Calculated properties

## YbCu2Mo3O12 (space group No. 11)
r2SCAN+U results
μ_0M_s: 0.096 T
P(EF): -100 %

## EuSn5I12 (space group No. 12)
r2SCAN+rVV10 results
μ_0M_s: 0.11 T

## Ta2VSi2 (space group P4/mbm)
r2SCAN results
μ_0M_s: 0.13 T
P(EF): 29 %

## KLiRhF6 (space group No. 149)
r2SCAN results
μ_0M_s: 0.086 T

## Ti5CrFe4 (space group P4/mmm)
r2SCAN results
μ_0M_s: 0.13 T
P(EF): -52 %

## RbNi4(PO4)3 (space group No. 58)
r2SCAN+U results
μ_0M_s: 0.19 T

## NbPo2 (space group No. 160)
r2SCAN+rVV10 results
μ_0M_s: 0.12 T
P(EF): -31 %

## Ta4Cr3Fe (space group Pmmm)
r2SCAN results
μ_0M_s: 0.15 T
P(EF): -58 %

## CaCo2O2(PO4)2 (space group Fddd)
r2SCAN+U results
μ_0M_s: 0.40 T
P(EF): 49 %

## BaCu2Ge3O9·H2O (space group No. 63)
r2SCAN results
μ_0M_s: 0.11 T

## K2Na2AcO4 (space group No. 12)
r2SCAN results
μ_0M_s: 0.066 T
P(EF): -99 %

## CuV2S4 (space group No. 216)
r2SCAN results
μ_0M_s: 0.29 T

## Nb2V2W3 (space group No. 12)
r2SCAN results
μ_0M_s: 0.093 T
P(EF): -22 %

## Fe2CoPd3 (space group No. 65)
r2SCAN results
μ_0M_s: 1.37 T
P(EF): -63 %

## K4LiPu3O12 (space group No. 1)
r2SCAN+U results
μ_0M_s: 0.19 T

## NaPb2PuCl8 (space group No. 10)
r2SCAN+U results
μ_0M_s: 0.16 T

## In2PaBr4Cl2 (space group No. 12)
r2SCAN+rVV10 results
μ_0M_s: 0.039 T

## Y4Mg3Ag (space group P4/mmm)
r2SCAN results
μ_0M_s: 0.037 T
P(EF): 2 %

## HfW3Fe8 (space group P3m1)
r2SCAN results
μ_0M_s: 1.44 T
P(EF): 39 %

## C6H9GdO9 (space group No. 4)
r2SCAN+rVV10 results
μ_0M_s: 0.35 T

## V2Fe2Co (space group No. 36)
r2SCAN results
μ_0M_s: 0.59 T
P(EF): 1 %

## RhPd3Pt8 (space group No. 1)
r2SCAN results
μ_0M_s: 0.31 T
P(EF): -12 %

## Ba2PuNbO6 (space group No. 12)
r2SCAN results
μ_0M_s: 0.37 T

## RbPu4O12 (space group No. 2)
r2SCAN+U results
μ_0M_s: 0.27 T